First-principles data

With DFT-PBEsol, we obtain for CaBi2O6 (space group P-31m) (ε_biax = +0.5% in the (0001) plane) a total energy per atom referenced to zero strain of 0.510 meV/atom and a mean biaxial stress (tension positive) of 1.105 GPa.

With PET-OMat-S (machine-learned potential), we obtain for CsOsF6 (space group R-3) ([1-100] axis strained uniaxially by -3%) a total energy per atom referenced to zero strain of 0.301 meV/atom and a uniaxial normal stress (compression negative) of -0.338 GPa.

Calculations on InAl2As3 (space group Imm2) (-1.2% biaxial strain in the (001) plane) with DFT-r2SCAN yield a total energy per atom referenced to zero strain of 2.416 meV/atom and a mean biaxial stress (tension positive) of -1.321 GPa.

With DFT-r2SCAN, we obtain for Ag3As11 (space group Cm) (ε_biax = -2% in the (001) plane) a total energy per atom referenced to zero strain of 4.461 meV/atom.

With GFN1-xTB (tight binding), we obtain for TiO2 (space group Pna21) (+1% uniaxial strain along [010]) a total energy per atom referenced to zero strain of 0.220 meV/atom and a uniaxial normal stress (compression negative) of 0.339 GPa.

Calculations on pyroxene-type BiGaO3 (ε_biax = +1.5% in the (010) plane) with PET-OMAD-S (machine-learned potential) yield a total energy per atom referenced to zero strain of 2.374 meV/atom and a mean biaxial stress (tension positive) of 1.803 GPa.

Calculations on MoNiAl2 (space group Fm-3m) (+1% biaxial strain in the (001) plane) with MACE-MPA-0 (machine-learned potential) yield a total energy per atom referenced to zero strain of 1.540 meV/atom and a mean biaxial stress (tension positive) of 1.891 GPa.

Calculations on Li2Ga2Se3Te (space group C2) (ε_biax = -2% in the (010) plane) with DFT-r2SCAN yield a total energy per atom referenced to zero strain of 3.692 meV/atom and a mean biaxial stress (tension positive) of -1.220 GPa.

With PET-OMat-S (machine-learned potential), we obtain for Ge3Si2C (space group P3m1) (+2.4% biaxial strain in (11-20), no Poisson relaxation) a total energy per atom referenced to zero strain of 13.05 meV/atom and a mean biaxial stress (tension positive) of 4.408 GPa.

With PET-OMat-S (machine-learned potential), we obtain for PdAuIn2 (space group P-3m1) (+3% biaxial strain in the (0001) plane, other dimensions held) a total energy per atom referenced to zero strain of 15.74 meV/atom and a mean biaxial stress (tension positive) of 3.561 GPa.

With DFT-r2SCAN, we obtain for spinel CdIn2O4 (space group Fd-3m) (ε_biax = +2.4% in the (111) plane) a total energy per atom referenced to zero strain of 11.76 meV/atom and a mean biaxial stress (tension positive) of 5.523 GPa.

Calculations on Cu2CdSiSeTe3 (space group Cm) ([100] axis strained uniaxially by -2%) with DFT-PBEsol yield a total energy per atom referenced to zero strain of 2.100 meV/atom and a uniaxial normal stress (compression negative) of -1.301 GPa.

Calculations on 4H-SiC (space group P63mc) (+3% biaxial strain in the (10-10) plane) with GFN1-xTB (tight binding) yield a total energy per atom referenced to zero strain of 27.54 meV/atom and a mean biaxial stress (tension positive) of 12.52 GPa.

With DFT-r2SCAN, we obtain for SrAgO2 (space group C2/m) (-1.2% uniaxial strain along [001]) a total energy per atom referenced to zero strain of 0.621 meV/atom and a uniaxial normal stress (compression negative) of -1.079 GPa.

Calculations on Ga3Al2P3Sb2 (space group Imm2) (-3% biaxial strain in the (001) plane) with r²SCAN+D3(BJ) yield a total energy per atom referenced to zero strain of 16.92 meV/atom and a mean biaxial stress (tension positive) of -4.057 GPa.

Calculations on Ti2VMoN2 (space group Imm2) ([001] axis strained uniaxially by -3%) with MACE-MPA-0 (machine-learned potential) yield a total energy per atom referenced to zero strain of 3.555 meV/atom and a uniaxial normal stress (compression negative) of -3.005 GPa.